Simulation summary

Compound & Symmetry & System & lab value & Method & Remark & Result \\
\hline
Zr2MoPt intermetallic & Fm-3m & - & - & DFT (PBEsol) & - & density of states within about 0.2 eV of the Fermi energy 0.435 states/eV per atom; mean Fermi speed 4.403 10⁵ m/s; G_Hill 75.78 GPa; Young's modulus E in the Hill approximation 199.7 GPa; single-crystal elastic constant C11 290.9 GPa; single-crystal elastic constant C12 128.0 GPa \\
PdAuIn2 intermetallic & P-3m1 & - & - & OFR2 & - & density of states within about 0.2 eV of the Fermi energy 0.412 states/eV per atom; mean Fermi speed 9.365 10⁵ m/s \\
Rb2HfI6 (rubidium hafnium iodide) & R-3 & - & - & r2SCAN+D3(BJ) & - & formation energy per atom -1.6 eV atom⁻¹ \\
V2N (vanadium nitride) & Pnnm & - & V2N (P-31m): density = 5.99 g/cm³ (specific gravity) & r2SCAN meta-GGA & - & density ρ 6.223 g/cm3; mean distance to the closest neighbouring atom 1.973 Å; cell length a 4.455 Å; b-axis lattice constant 4.955 Å; unit-cell parameter c 2.801 Å; average V-site bond length (3 nearest neighbors) 1.985 Å \\
Hf2VMo2 & R-3m & - & - & r2SCAN meta-GGA & - & min. optical phonon freq. at Γ (imag. as negative) 119.8 cm^-1 \\
Cs4TlF5 (cesium thallium fluoride) & I4 & - & - & DFT (PBEsol) & - & single-crystal elastic constant C13 13.87 GPa; single-crystal elastic constant C33 42.84 GPa; single-crystal elastic constant C44 7.59 GPa; Poisson's ratio (Hill) 0.312; longitudinal acoustic velocity (polycrystalline average) 2.647 km s⁻¹; transverse wave speed cT in a polycrystalline solid 1.384 km s⁻¹ \\
ordered In0.25Al0.75P0.5Sb0.5 & C2 & on the lattice of InGa3P2Sb2 & - & r2SCAN meta-GGA & - & mean distance to the closest neighbouring atom 2.471 Å; average Al-site bond length (4 nearest neighbors) 2.519 Å \\
Sc2AuIn intermetallic & P4/mmm & - & - & r2SCAN meta-GGA & - & density of states within about 0.2 eV of the Fermi energy 0.677 states/eV per atom \\
ScZrIr2 intermetallic & Fm-3m & - & - & r2SCAN meta-GGA & - & formation energy per atom -1.0 eV atom⁻¹ \\
Ta2NbB4 (tantalum niobium boride) & Immm & - & - & r2SCAN+SOC & - & formation energy per atom -0.8 eV atom⁻¹ \\
NaCaLaF6 (sodium calcium lanthanum fluoride) & P3 & -3% biaxial strain in the (0001) plane & - & PET-OMat-S (machine-learned potential) & - & mean atomic volume 13 Å^3/atom \\
CaPt3P (calcium platinum phosphide) & I4mm & - & - & BEEF-vdW & - & mean atomic volume 18 Å^3/atom \\
Cu4Si (copper silicide) & I4/m & - & - & HISS & - & density of states within about 0.2 eV of the Fermi energy 0.162 states/eV per atom \\
Y2H2SeS3 & Pm & - & - & r2SCAN+D3(BJ) & doubtful: the cell may not be fully relaxed; without LO-TO splitting & highest-frequency Γ mode without LO–TO splitting 2642 cm^-1 \\
Ag2TlPBr6 & R-3 & - & - & optPBE-vdW & without LO-TO splitting & highest-frequency Γ mode without LO–TO splitting 215 cm^-1 \\
LiMoOsAl intermetallic & F-43m & -2.4% biaxial strain in the (001) plane & - & HSE06 hybrid DFT & - & density of states within about 0.2 eV of the Fermi energy 0.052 states/eV per atom; energy difference ΔE with respect to the unstrained lattice 14.35 meV atom⁻¹; ⟨σ∥⟩ (tension positive) -7.094 GPa \\
Ga2SbN2As & P3m1 & on the lattice of Ga2AlN2As & - & SOGGA & - & density of states within about 0.2 eV of the Fermi energy 0.313 states/eV per atom \\
CuGa2AsS2 & I-4m2 & - & - & HISS & - & calculated bandgap energy 1.7 eV \\
Y3ZrCo6Al2 intermetallic & R3m & - & - & r2SCAN+rVV10 & - & mean atomic volume 15 Å^3/atom \\
CaHfSb (calcium hafnium antimonide) & P4/nmm & - & - & rMS-RPBEl & - & density of states within about 0.2 eV of the Fermi energy 0.346 states/eV per atom \\
TaWRu3 & Cmcm & - & - & LDA (VWN) & - & density of states within about 0.2 eV of the Fermi energy 0.734 states/eV per atom \\
LiCaZn4Ga2Al2 & C222 & - & - & r2SCAN meta-GGA & doubtful: the k-mesh, or the interpolation on it, may be too coarse & cell length a 5.637 Å; unit-cell parameter c 5.564 Å \\
Li2RuIn intermetallic & F-43m & - & - & DFT (PBEsol) & - & resistivity ρ at 300 K 12 μΩ cm \\
NiAg2 intermetallic & I4/mmm & - & - & DFT (PBEsol) & - & min. optical phonon freq. at Γ (imag. as negative) 110.8 cm^-1 \\
WPt2Cu intermetallic & P4/mmm & -1.5% biaxial strain in the (100) plane & - & DFT (PBEsol) & - & mean atomic volume 14 Å^3/atom \\
Ti3GaC & Cmcm & -0.8% uniaxial strain along [001] & - & r2SCAN+SOC & - & mean atomic volume 14 Å^3/atom \\
Ag2TeI6 & R-3 & - & - & r2SCAN+D3(BJ) & - & formation energy per atom -0.4 eV atom⁻¹ \\
IrPtAl2 & Cmme & on the lattice of IrCuAl2 & - & BEEF-vdW & - & density of states within about 0.2 eV of the Fermi energy 0.437 states/eV per atom \\
Cd2BeSeTe2 & P3m1 & - & - & revTPSS & - & mean atomic volume 29 Å^3/atom \\
MnCN2 & R-3m & - & - & r2SCAN meta-GGA & - & magnetization M 0.0 μB/atom \\
BaZrSb2O8 & P-3m1 & on the lattice of BaZrP2O8 & - & HSE06 hybrid DFT & - & calculated bandgap energy 4.7 eV \\
NiMn intermetallic & Pmmn & - & NiMn (L1_0, P4/mmm): band gap = 0 eV (a metal, no gap) & DFT-LDA & - & calculated bandgap energy 0.0 eV \\